First-principles data

Within HSE06, oxygen vacancy near the SiO2/Si(110) interface (4.7 Å from interface 2 in a-SiO2, coordinated by 2 Si) (remark: one site in one model) is found to have a M_tot (spin) for charge state 0 of 0.00 μB and a R_min(Si-Si) across the vacancy (charge 0) of 2.38 Å. an O vacancy near the interface of HfO2/SiO2 on Si(001) (lower Si(001)/a-SiO2 interface (interface 4), 0.9 Å into the a-SiO2, site bonded to 2 Si) was studied in HSE06 (remark: one site in one model), where its M_tot (spin) for charge state +1 equals 1 μB, its R_min(Si-Si) across the vacancy (charge +1) equals 4.23 Å and its Hirshfeld spin moment of the Si atom carrying the most spin, charge state +1 equals 0.57 μB. Within HSE06, Cl on Se's site in free-standing monolayer 1T-HfSe2 (remark: such sites, shapes and spins missed their lab check) is found to have a N_↑ − N_↓ (q = +1) of 0.0 μB, a nearest-neighbour Cl–Hf distance in charge state +1 of 2.73 Å and a Bader charge of the Cl atom in charge state +1 of -0.75 e. nitrogen vacancy near the Si3N4/Si(111) interface (3.6 Å from interface 2 in a-Si3N4, coordinated by 3 Si) was studied in HSE06 (remark: one site in one model; its rebonding leaves an atom further out short of a bond), where its M_tot (spin) for charge state +1 equals 0.00 μB and its R_min(Si-Si) across the vacancy (charge +1) equals 2.54 Å. Within HSE06, an H atom in an interstitial position near the boundary between monoclinic HfO2(001) and amorphous SiO2 (depth of 1.5 Å in amorphous SiO2 from interface 1, 1 O neighbor(s) in charge state +1, 1 Si neighbor(s) in charge state -1) (remark: one site in one model) is found to have a M_tot (spin) for charge state -1 of 0.00 μB, a distance from the H atom to its nearest bonded neighbor, Si, in the -1 charge state of 1.463 Å and an IAO-based partial atomic charge on H at total charge -1 of -0.20 e. an O vacancy with added 2 F near the interface of amorphous Al2O3 on amorphous InGaZnO4 (6.4 Å into the amorphous InGaZnO4 from interface 1) was studied in HSE06 (remark: one site in one model), where its M_tot (spin) for charge state 0 equals 0.00 μB. a carbon dangling bond (C on a top-layer Si site, with three C neighbors) near the interface between SiO2 and the polar faces of 4H-SiC (model 4) (at a depth of 1.1 Å in 4H-SiC, measured from interface 1 between its Si face (0001) and SiO2) was studied in HSE06 (remark: one site in one model), where its M_tot (spin) for charge state 0 equals 1 μB, its nearest-neighbour distance of the C atom (C–C), q = 0 equals 1.575 Å, its IAO-based partial atomic charge on C at total charge 0 equals 0.01 e and its Hirshfeld spin moment of the C atom carrying the most spin, charge state 0 equals 0.57 μB. C-substituted h-BN monolayer with an adjacent V_N, C on the B sublattice, free-standing was studied in HSE06 (remark: such sites, shapes and spins missed their lab check), where its N_↑ − N_↓ (q = -2) equals 0.0 μB, its nearest-neighbour C–N distance in charge state -2 equals 1.40 Å and its Bader charge of the C atom in charge state -2 equals -0.07 e. Pd on Pt's site beside a vacancy of Se in free-standing monolayer 1T-PtSe2 was studied in HSE06 (remark: the spin is unsure; may be a broken-symmetry spin state; such sites, shapes and spins missed their lab check), where its N_↑ − N_↓ (q = -2) equals 0.0 μB. Within HSE06, interstitial H near the interface of pseudomorphic Si on Si0.75Ge0.25(001) (8.2 Å inside the Si0.75Ge0.25 from interface no. 1, bonded to 2 Si for the +1 charge state, to 1 Si for the -1 charge state) (remark: one site in one model) is found to have a M_tot (spin) for charge state 0 of 1 μB, a distance from the H atom to its nearest bonded neighbor, Si, in the 0 charge state of 1.634 Å, an IAO-based partial atomic charge on H at total charge 0 of -0.11 e and a Hirshfeld spin moment of the Si atom carrying the most spin, charge state 0 of 0.19 μB. interstitial H near the a-SiO2/a-InGaZnO4 interface in structure model 2 (distance to interface 1 = 0.1 Å, in a-InGaZnO4, CN(O) = 1 at q = +1, CN(In) = 1 and CN(Zn) = 1 at q = -1) was studied in HSE06 (remark: one site in one model), where its M_tot (spin) for charge state -1 equals 0.00 μB, its distance from the H atom to its nearest bonded neighbor, In, in the -1 charge state equals 1.763 Å and its IAO-based partial atomic charge on H at total charge -1 equals -0.32 e. Within HSE06, Fe_W + H adatom pair in a suspended 2H-WSe2 monolayer (remark: the same atoms are lower as another defect; may be a broken-symmetry spin state; such sites, shapes and spins missed their lab check) is found to have a N_↑ − N_↓ (q = +1) of 0.0 μB. Within r²SCAN, an interstitial K atom in Si-rich hydrogenated amorphous silicon nitride (a-SiN:H) containing 13 at.% H (q = +1, ensemble mean over amorphous models, lowest-energy site in each) (remark: the glass is a bond-switching model) is found to have a net spin moment of 0 μB. Within HSE06, a Si dangling bond (backed by three Si) with N in place of the Si near the interface of HfO2 on Si(001) (0.7 Å into the Si from interface 2, the lower (001) face of Si against HfO2) (remark: one site in one model) is found to have a M_tot (spin) for charge state 0 of 0.00 μB, a distance from the N atom to its nearest bonded neighbor, Si, in the 0 charge state of 1.827 Å and an IAO-based partial atomic charge on N at total charge 0 of -0.99 e. Within r²SCAN, one Cu atom incorporated in the a-SiC:H network with 42% H (+1 charge state, average over supercells) (remark: the glass is a bond-switching model) is found to have a net spin moment at the transition state of migration of 0 μB, a nearest-neighbor distance of Cu at the transition state of migration of 1.63 Å and an E_strain of the glass (transition state of migration) of 1.06 eV. a near-interface hydrogen interstitial in HfO2/SiO2/strained Si0.75Ge0.25(001) (lattice-matched in plane to Si) (1.6 Å into the amorphous SiO2 from interface 1, the upper (001) face of Si0.75Ge0.25 against SiO2, bonded to 1 O at charge +1, bonded to 1 Si at charge -1) was studied in HSE06 (remark: one site in one model), where its M_tot (spin) for charge state 0 equals 1 μB, its IAO-based partial atomic charge on H at total charge 0 equals 0.01 e and its Hirshfeld spin moment of the H atom carrying the most spin, charge state 0 equals 0.74 μB.